Calculated properties

## alpha-Al2O3 [R-3c], N on O's site next to Si on Al's site, in its lowest form at each charge
HSE06 hybrid DFT results
remark: not checked against measurements
trace of the relaxation volume tensor for q = +1, E_F at the VBM: -0.3 Å^3
relaxation volume of the defect with charge +1, electron chemical potential at the CBM: 7.9 Å^3

## rutile tin dioxide, Bi(Sn) defect, minimum-energy configuration at every charge state
HSE06 hybrid DFT results
remark: not checked against measurements
trace of the relaxation volume tensor for q = -1, E_F at the VBM: 15.3 Å^3
relaxation volume of the defect with charge -1, electron chemical potential at the CBM: 6.5 Å^3
change in formation energy per unit tensile biaxial strain in the (001) plane for charge state -1 with the Fermi level at the valence band maximum: -202 meV/%
strain derivative of the defect formation energy under uniaxial tension along [100], charge state -1, Fermi level at the VBM: -42 meV/%

## cubic gallium antimonide, Co(Ga) defect, minimum-energy configuration at every charge state
DD-r2SCAN results
remark: not checked against measurements
trace of the relaxation volume tensor for q = -1, E_F at the VBM: -6.0 Å^3
relaxation volume of the defect with charge -1, electron chemical potential at the CBM: -29.3 Å^3
change in formation energy per unit tensile biaxial strain in the (001) plane for charge state -1 with the Fermi level at the valence band maximum: 24 meV/%
strain derivative of the defect formation energy under uniaxial tension along [110], charge state -1, Fermi level at the VBM: 12 meV/%

## molybdenum phosphide [P-6m2, #187], interstitial boron (B(i)) diffusion, at the highest-energy saddle point for 3D diffusion, B coordinated by 2 P and 2 Mo
r2SCAN meta-GGA results
remark: rough, from a coarse k-mesh
Ω_rel: 11.9 Å^3